Computed values

r2SCAN+rVV10 run on polar orthorhombic (Pca21) ZrO2 with La on 6.25% of the cation sites and compensating vacancies on 1.56% of the O sites, (001) film at -1% biaxial strain, one quasi-random Zr30La2O63 cell finished: effective coordination number of La = 6.6